Calculated properties

r²SCAN+rVV10 predicts that the reaction C=C + HF → C(F)-CH of one molecule with one C=C bond in hydrogenated amorphous carbon (a-C:H) with 36% H (modelled as C96H54) (at one 1.35 Å bond picked for a low transition state, with the attacked C bonded to 3 C, and the double bond's other C to 3 C at angles of 109° and 115° to the bond, before the molecule comes) (remark: the glass is a bond-switching model) has a Bader charge of the attacked C of 0.01 e and a Bader charge of the double bond's other C of -0.12 e.